{"compound": "AcAs", "space_group": "No. 225", "method": "r2SCAN+rVV10", "energy required to release solid arsenic [eV per As atom]": 3.56}